First-principles data

Formula; Symmetry; Functional; Result
beta-rhenium tetrachloride; -; r2SCAN+rVV10; dNN(Re–Cl) 2.27 Å
BaPdIn; P213; DFT (r2SCAN); "dNN(Pd–In) 2.64 Å; dNN(Ba–Pd) 3.24 Å"
monoclinic Hf8MoPt2; C2/m; DFT (r2SCAN); "dNN(Hf–Pt) 2.60 Å; dNN(Hf–Mo) 2.64 Å"
monoclinic RbAcTiO4; P21/m; DFT (r2SCAN); "dNN(Ti–O) 1.79 Å; dNN(Ac–O) 2.48 Å; dNN(Rb–O) 2.84 Å"
monoclinic La6PtP2S3; C2/m; r2SCAN+rVV10; "dNN(La–P) 2.95 Å; dNN(La–S) 2.95 Å; dNN(La–Pt) 2.97 Å"
monoclinic NaLiAlTi(PO4)3; C2; DFT (r2SCAN); "dNN(P–O) 1.50 Å; dNN(Al–O) 1.82 Å; dNN(Ti–O) 1.91 Å; dNN(Li–O) 1.96 Å; dNN(Na–O) 2.28 Å"
trigonal NaLiUCl6; P-31c; r2SCAN+U; "dNN(Li–Cl) 2.59 Å; dNN(U–Cl) 2.64 Å; dNN(Na–Cl) 2.84 Å"
FeTaSe4; P2/m; r2SCAN+rVV10; "dNN(Fe–Se) 2.52 Å; dNN(Ta–Se) 2.56 Å"
tetragonal Pd5SnSb; P4/mmm; DFT (r2SCAN); "dNN(Pd–Sb) 2.66 Å; first-neighbor distance r(Pd–Pd) 2.83 Å; dNN(Pd–Sn) 2.83 Å"
tetragonal Ru2Pt; I4/mmm; DFT (r2SCAN); "first-neighbor distance r(Ru–Ru) 2.58 Å; first-neighbor distance r(Pt–Pt) 2.70 Å"
monoclinic Tl3BSe3; P21/m; r2SCAN+rVV10; "dNN(B–Se) 1.96 Å; dNN(Tl–Se) 3.10 Å"
orthorhombic Na2TiVO5; Cmc21; r2SCAN+U; "dNN(V–O) 1.67 Å; dNN(Ti–O) 1.80 Å; dNN(Na–O) 2.29 Å"